Computed values

The reaction As (adatom) + Si (top layer) → As (top layer) + Si (adatom) (an adatom's exchange into the top layer) on clean Si(001)-(2×1) under +3.0% biaxial strain (surface supercell of 2.51 nm²) was studied in r²SCAN+rVV10 (remark: not checked against measurements; a bare dimer is flat rather than buckled in some state; a structure isn't fully relaxed; its electronic state is in doubt; on this stretched face a flat dimer may be lower), where its E_act equals 1.16 eV and its reverse barrier height Eb,rev equals 1.49 eV.
The reaction O-H* + O-AlMe(OiPr)* → (O)2Al(OiPr)* + CH4 (later ligand exchange; following O-H* + AlMe2(OiPr) → O-AlMe(OiPr)* + CH4; the grafted Al is bonded to one O and one OH of the surface) on amorphous SiO2 with 4.1 OH per nm² (1.45 nm² cell) was studied in rev-vdW-DF2//r²SCAN+rVV10 (remark: r2SCAN+rVV10 missed its lab check on barriers; a higher saddle may lie on the way; one patch of a glass that a learned potential made), where its E_act equals 0.92 eV.
Within optB88-vdW//r²SCAN+rVV10, the reaction EtOH → OEt* + H* (by O-H scission, with the H going to the surface's N; EtOH = ethanol) on bare TiN(100) (1.16 nm² cell) (remark: r2SCAN+rVV10 missed its lab check on barriers) is found to have a ΔE‡ (from the adsorbed state) of 0.40 eV and a TS energy relative to separated reactants of -0.46 eV.
Within RPBE//r²SCAN+rVV10, the reaction H(g) + Cl* → HCl(g) (abstraction by a radical) at a surface C atom at a step's edge on 4H-SiC(0001) with bilayer-height steps and H termination away from the reaction site (next to an H-covered C atom, in-plane cell area 2.62 nm²) (remark: r2SCAN+rVV10 missed its lab check on barriers) is found to have a transition-state energy relative to the adsorbed state of 0.03 eV, a transition state energy with respect to the isolated reactants of 0.13 eV, a reverse barrier from the adsorbed products of 1.84 eV and an overall energy barrier including desorption (largest rise from any state to a later one) of 0.13 eV.
The reaction N-H* + BuCCH → N-(BuCCH·H)* (BuCCH = 1-hexyne) on non-crystalline Si3N4 with 4.3 surface NH2 and 4.3 surface NH per square nanometer (supercell area of 1.16 nm²) was studied in r²SCAN+rVV10 (remark: this method missed its lab check on barriers; its edge-sharing tetrahedra may be unusually reactive; one patch of a glass that a learned potential made; the slab has a lower form), where its ΔE‡ (from the adsorbed state) equals 1.77 eV and its TS energy relative to separated reactants equals 0.98 eV.
Within r²SCAN+rVV10, the ligand transfer F* + SiCl4 → Cl* + SiFCl3, which hands Cl to a top La atom (originally bonded to 9 F; already with 2 Cl in place of as many F) on LaF3 (0001) surface (cell area 1.33 nm²) (remark: this method missed its lab check on barriers; a higher saddle may lie on the way; other bonds change too) is found to have a ΔE‡ relative to the adsorbed state of 0.63 eV, a TS energy relative to separated reactants of -0.02 eV, a reverse barrier from the adsorbed products of 1.24 eV and an overall barrier including desorption (largest rise from any state to a later one) of 0.67 eV.
Within r²SCAN+rVV10, the etch step *Ni + *F → NiF(g) (the Ni is an adatom, and takes F from the terrace) on NiAl(110) with 1.1 F per nm² on its terrace (cell area 0.92 nm²) (remark: not checked against measurements; another form of the site takes a further ligand with no barrier) is found to have an E_act of 0.07 eV and a reverse barrier from the adsorbed products of 0.13 eV.
The reaction Ru(CO)3(tmm·H)* + H2 → RuH(CO)3* + tmm·H2 on amorphous Ta2O5 (4.7 OH per nm²) with Ru(tmm)(CO)3 chemisorbed as O-Ru(CO)3(tmm·H)* via H transfer from O-H* to the tmm ligand (supercell area of 1.27 nm²) was studied in optB88-vdW//r²SCAN+rVV10 (remark: not checked against measurements; one patch of a glass that a learned potential made; the slab has a lower form), where its ΔE‡ (from the adsorbed state) equals 1.44 eV, its TS energy relative to separated reactants equals 1.15 eV, its final-state energy with products adsorbed, relative to reactants at infinite separation equals -0.84 eV, its reaction energy to the fully separated products, referenced to the separated reactants equals 0.46 eV and its E_des of the gaseous product equals 1.30 eV.
The reaction GeH4(g) → GeH3* + H* (dissociative adsorption) at the two atoms of one dimer (bare Ge and bare Ge) on clean Si(001)-(2×1) surface (surface supercell of 2.36 nm²) was studied in RPBE//r²SCAN+rVV10 (remark: r2SCAN+rVV10 missed its lab check on barriers), where its transition-state energy relative to the adsorbed state equals 0.55 eV, its transition state energy with respect to the isolated reactants equals 0.66 eV, its reverse barrier height Eb,rev equals 1.73 eV and its overall energy barrier (largest rise from any state to a later one) equals 0.66 eV.
The reaction SnH4(g) → SnH3* + H* (dissociative adsorption) at the two atoms of one dimer (bare Si and bare Si) on otherwise Cl-terminated Si(001)-(2×1) (simulation cell of area 2.36 nm²) was studied in RPBE//r²SCAN+rVV10 (remark: r2SCAN+rVV10 missed its lab check on barriers), where its transition-state energy above the adsorbed reactants equals 0.02 eV, its ETS relative to the separated reactants equals -0.27 eV and its energy barrier in the reverse direction equals 1.65 eV.
The reaction In(CH3)3(g) → In(CH3)2* + CH3* (dissociative adsorption; In(CH3)2 goes to the N atom and CH3 to the Al atom) at two bonded surface atoms (bare Al and bare N) on unpassivated clean AlN(11-20) surface (surface supercell of 1.07 nm²) was studied in ωB97M-V//r²SCAN+rVV10 (remark: r2SCAN+rVV10 missed its lab check on barriers; a lower path may exist; the saddle covers only part of the step), where its transition-state energy relative to the adsorbed state equals 0.30 eV and its transition state energy with respect to the isolated reactants equals -1.98 eV.
The etch step (*Ge)(*GeH)2GeF + H2O(g) → (*Ge)(*GeH)GeF(OH) + *GeH2 (H2O breaking the Ge-Ge chain bond) on Ge(110) with a monolayer of H (one on each outermost Ge atom) (in-plane cell area of 1.36 nm²) was studied in RPBE//r²SCAN+rVV10 (remark: r2SCAN+rVV10 missed its lab check on barriers), where its intrinsic activation barrier (referenced to the adsorbed reactants) equals 2.28 eV, its barrier height relative to the separated reactants equals 2.22 eV and its back-reaction barrier equals 0.86 eV.
Within r²SCAN+rVV10, the reaction SiMe3(NMe2) → SiMe3* + NMe2* (dissociative adsorption) on bare rutile SnO2(110) (surface supercell of 1.29 nm²) (remark: this method missed its lab check on barriers; a spin crossing wasn't calculated; sensitive to the slab's thickness; the path was followed in a higher electronic state) is found to have a transition-state energy relative to the adsorbed state of 0.84 eV, a transition state energy with respect to the isolated reactants of -0.98 eV and an overall energy barrier (largest rise from any state to a later one) of 0.84 eV.
Within r²SCAN+rVV10, the reaction Be (adatom) + In (top layer) → Be (top layer) + In (adatom) (an adatom's exchange into the top layer) on unpassivated clean InAs(110) surface (surface supercell of 1.57 nm²) (remark: not checked against measurements) is found to have an E_act of 0.30 eV and a reverse barrier height Eb,rev of 1.71 eV.
The ligand transfer F* + Si(CH3)3(NMe2) → NMe2* + SiF(CH3)3, which hands NMe2 to a top Al atom (originally bonded to 3 O and 3 F) on fluorinated α-Al2O3(0001), with 15.3 F per nm² (1.37 nm² cell) was studied in rev-vdW-DF2//r²SCAN+rVV10 (remark: r2SCAN+rVV10 missed its lab check on barriers; a higher saddle may lie on the way; a surface atom is also pulled from its site), where its ΔE‡ relative to the adsorbed state equals 2.21 eV, its TS energy relative to separated reactants equals 1.79 eV and its reverse barrier from the adsorbed products equals 0.46 eV.
The reaction O-H* + TiCl4 → O-TiCl3* + HCl on amorphous TiO2 surface bearing 4.1 OH groups per nm² (supercell area of 1.46 nm²) was studied in HSE06-D3(BJ)//r²SCAN+rVV10 (remark: r2SCAN+rVV10 missed its lab check on barriers; a higher saddle may lie on the way; one patch of a glass that a learned potential made; the adsorbed molecule has a nearly broken bond), where its ΔE‡ (from the adsorbed state) equals 0.50 eV.
The reaction Si(nPr)(OMe)3 → Si(nPr)(OMe)2* + OMe* (with further changes of bonds; Si(nPr)(OMe)3 = trimethoxy(propyl)silane) on amorphous HfO2 surface bearing 6.7 OH groups per nm² (supercell area of 1.19 nm²) was studied in rev-vdW-DF2//r²SCAN+rVV10 (remark: r2SCAN+rVV10 missed its lab check on barriers; a lower path may exist; one patch of a glass that a learned potential made), where its ΔE‡ (from the adsorbed state) equals 0.79 eV and its TS energy relative to separated reactants equals -0.42 eV.
Within r²SCAN+rVV10, the etch step *NbCl2 + *Cl → NbCl3(g) (the Nb is an adatom, and takes Cl from the terrace) on Nb(110) with 3.3 Cl/nm² on the terrace (cell area 1.23 nm²) (remark: not checked against measurements) is found to have an E_act of 0.63 eV and a reverse barrier from the adsorbed products of 0.09 eV.
Within rev-vdW-DF2//r²SCAN+rVV10, the etch step *AuBr + *Br → AuBr2(g) (the Au is an adatom, and takes Br from the terrace) on Au(111) with 0.9 Br/nm² on the terrace (cell area 1.16 nm²) (remark: not checked against measurements; a higher saddle may lie on the way) is found to have an E_act of 0.03 eV and a reverse barrier from the adsorbed products of 0.39 eV.
The reaction H2(g) + Cl* → H* + HCl(g) (exchange with a surface group; the two bonds swap partners) at a surface Si atom on Cl-terminated Si0.75Ge0.25(001)-(2×1), pseudomorphically strained to Si (−1.0%) (surface supercell of 2.36 nm²) was studied in r²SCAN+rVV10 (remark: not checked against measurements; one random arrangement of the alloy), where its transition-state energy relative to the adsorbed state equals 1.98 eV, its transition state energy with respect to the isolated reactants equals 1.95 eV and its reverse barrier from the adsorbed products equals 1.36 eV.
Within rev-vdW-DF2//r²SCAN+rVV10, the reaction C5H14NSi* + H2 → SiMe3(NMe2) + H* at a full inhibitor layer of (dimethylamino)trimethylsilane (bound by SiMe3(NMe2) → SiC5H14N* + ½ H2; 1.9 per nm²) on bare Ru(0001) surface (supercell area of 1.57 nm²) (remark: r2SCAN+rVV10 missed its lab check on layers' densities and losses; a barrierless path may exist; includes a rearrangement of the surface; the adsorbed molecule has a nearly broken bond) is found to have a ΔE‡ (from the adsorbed state) of 0.16 eV.
The reaction C4H10N* → C4H9* + HN* at a full inhibitor layer of butylamine (bound by BuNH2 → C4H10N* + ½ H2; 6.1 per nm²) on bare W(110) surface (supercell area of 1.48 nm²) was studied in optB88-vdW//r²SCAN+rVV10 (remark: r2SCAN+rVV10 missed its lab check on layers' densities and losses), where its ΔE‡ equals 1.40 eV.
The reaction O-H* + MoOCl4 → O-MoOCl3* + HCl on Cu2O(100) with 5.6 bridging OH per 100 Å² (model for the native oxide on copper) (supercell area of 1.43 nm²) was studied in rev-vdW-DF2//r²SCAN+rVV10 (remark: r2SCAN+rVV10 missed its lab check on barriers; a spin crossing wasn't calculated; an electron probably moves on adsorption), where its ΔE‡ (from the adsorbed state) equals 0.63 eV.
The reaction SiH3CH3(g) → SiH2CH3* + H* (dissociative adsorption) at the two atoms of one dimer (bare Si and bare Si) on clean Si(001)-2×1 with a single Ga atom immediately beneath the site (surface supercell of 2.36 nm²) was studied in HSE06-D3(BJ)//r²SCAN+rVV10 (remark: r2SCAN+rVV10 missed its lab check on barriers), where its transition-state energy relative to the adsorbed state equals 0.39 eV, its transition state energy with respect to the isolated reactants equals -0.34 eV, its reverse barrier height Eb,rev equals 2.06 eV and its overall energy barrier (largest rise from any state to a later one) equals 0.39 eV.
The reaction HfCl4 → HfCl3* + Cl* (dissociative adsorption) on Mo(110), with half a layer of O in threefold hollows (2×1) (1.12 nm² cell) was studied in RPBE//r²SCAN+rVV10 (remark: r2SCAN+rVV10 missed its lab check on barriers; a higher saddle may lie on the way; other bonds change too), where its barrier height with respect to the start of the path equals 0.11 eV, its transition state energy with respect to the isolated reactants equals -0.20 eV and its reverse barrier height Eb,rev equals 0.03 eV.
The reaction Mg-O + HF → Mg-F + H-O of one molecule with one Mg-O bond in amorphous MgSiO3 (at one 2.02 Å bond picked for a low product, with the attacked Mg bonded to 5 O, and the leaving O to 1 Si and 2 Mg at angles of 91° and 137° to the bond) was studied in r²SCAN on r²SCAN+rVV10 geometries (remark: barely checked against measurements; a learned potential made the glass; other bonds change too; probably about 0.2 eV too low, to judge by coupled cluster on molecules; the search is unsure in glasses with a metal; a higher saddle may lie on the way), where its activation energy Ea from the lowest-energy pre-reaction state at the bond equals 1.06 eV.